Simulation summary

ZnNi6Sb (P-6m2)
functional: r2SCAN
crystallographic density D_x: 9.49 g/cc
energy relative to competing phases: 24 meV atom⁻¹
cohesive energy (E_coh): 4.10 eV atom⁻¹
total DOS at the Fermi energy: 0.63 per eV per atom

Pt4CsO8 (C2/m)
functional: HSE06
largest atom-resolved magnetic moment: 0.49 μB
magnetic polarization J: 0.00 T
magnetic energy difference ΔE = E_other − E_FM (lowest-energy other order): -6 meV per magnetic atom

AlPd5Sb(1 0 0) surface (Pnma)
functional: r2SCAN
γ_surf: 1.33 J m-2

Al2Zn2Ti3(1 7 0) surface (Cmmm)
functional: r2SCAN
workfunction: 4.43 eV

Tl2Se2S(0 2 1) surface (Cmc21)
functional: r2SCAN+rVV10
γ_surf: 0.30 J m-2

InMgLi (P3m1)
functional: r2SCAN
volume: 20.7 Å³ per atom

Ba2NpO5 (C2/c), gap: HSE06, wavelength: 231, period: 93, width: 28, height: 140
functional: Meep, on r2SCAN with the gap of HSE06
wire grid polarizer contrast ratio at 231 nm: 7.7 dB
wire-grid polarizer transmittance at 231 nm: 76 %

PbSe3 (P21/m)
functional: r2SCAN+rVV10
volume: 30.3 Å³ per atom

Ag2CdSiS4 (Pc), temperature: 600, bands: hse06, carriers: electrons, doping: 19
functional: phonons at Γ and the response to a field (r2SCAN)
ε_static as supplied to AMSET: 8.7
effective phonon energy for polar optical scattering: 29 meV

Ac5Pt2O12 (C2/m)
functional: HSE06
theoretical direct gap E_g^dir: 0.62 eV

Mg2ZnS3 (Cc), temperature: 300
functional: Boltzmann equation in the hybrid HSE06
mean phonon thermal conductivity at 300 K from Boltzmann transport with the HSE06 hybrid functional: 12.80 W/mK
κ_L along the lowest-κ direction at 300 K (HSE06, BTE): 11.61 W/mK
anisotropy factor κ_lat(max)/κ_lat(min) at T = 300 K from the BTE with the HSE06 hybrid functional: 1.20
phonon ⟨Γ/ω⟩ at 300 K (HSE06, BTE): 0.86 %

In2Au4Pd (Cmmm)
functional: r2SCAN
volume: 19.3 Å³ per atom

Ni2Te (P4/nmm), nonmagnetic calculation
functional: r2SCAN+rVV10
modulus of rigidity (G): 41.1 GPa
modulus of elasticity: 112 GPa

Fe2YGe2 (I4/mmm)
functional: revTPSS
largest atom-resolved magnetic moment: 1.57 μB
magnetic polarization J: 0.00 T
absolute DOS spin polarization at E_F: 0.00 %
magnetic energy difference ΔE = E_other − E_FM (lowest-energy other order): -21 meV per magnetic atom

lanthanum iron borate (LaFe3(BO3)4) (R32), temperature: 600, mass of: La, mass: 45.0
functional: Boltzmann equation in r2SCAN+U, with La's mass set to 45
remark: without scattering by spins
lattice thermal conductivity along the b axis at 600 K (BTE, r2SCAN+U) with the atomic mass of one element modified: 2.70 W/mK
κ_ph ∥ c (600 K, phonon BTE, r2SCAN+U, mass of one atomic species changed): 2.54 W/mK

Ti3MgN4 (Cmmm)
functional: r2SCAN
net magnetic moment μ: 0.00 μB per atom